{"formula": "lithium magnesium germanide LiMg3Ge8", "sg": "#166", "xc": "MACE-MPA-0 (machine-learned potential)", "elastic constant C44 [GPa]": 18.69, "Poisson's ratio (Hill average)": 0.312, "longitudinal speed of sound in a polycrystal [km/s]": 4.266, "transverse speed of sound in a polycrystal [km/s]": 2.228, "elastic Debye temperature [K]": 269.3}
{"formula": "scandium gallium oxide Sc3GaO", "sg": "#221", "xc": "WC", "density of states within about 0.2 eV of the Fermi level [states/eV per atom]": 0.592}
{"formula": "barium magnesium zirconium selenide BaMgZrSe4", "sg": "#125", "case": "(001) biaxial strain, ε = +0.8%", "xc": "DFT (r2SCAN)", "strain normal to the (001) plane [%]": -0.259}
{"formula": "NbPt intermetallic", "sg": "#123", "xc": "DFT (r2SCAN)", "lattice constant a [Å]": 2.803, "lattice constant c [Å]": 4.111, "density [g/cm³]": 14.81, "mean distance to the nearest neighbour [Å]": 2.803, "mean distance from Nb to its 12 nearest neighbours [Å]": 2.838}
{"formula": "HgGaSSe", "sg": "#160", "xc": "r²SCAN+D4", "density of states within about 0.2 eV of the Fermi level [states/eV per atom]": 0.552}
{"formula": "BaSr2As2", "sg": "P-3m1", "xc": "B1WC", "calculated smallest direct gap [eV]": 2.278}
{"formula": "YZrZnCd intermetallic", "sg": "#139", "xc": "PET-MAD-S 1.6 (machine-learned potential)", "volume [Å³/atom]": 22.1}
{"formula": "NdRuSi3", "sg": "I4mm", "xc": "DFT (r2SCAN)", "lowest optical phonon at the zone centre (negative if imaginary) [cm⁻¹]": 129.7}